Computed values

Formula	Symmetry	System	Theory	DOS near EF (about ±0.4 eV) [states/eV per atom]
TaMo3	P4/mmm	neutral tantalum-on-molybdenum antisite (TaMo) (next to 8 Mo), 32-atom cell	DFT-HSE06	0.408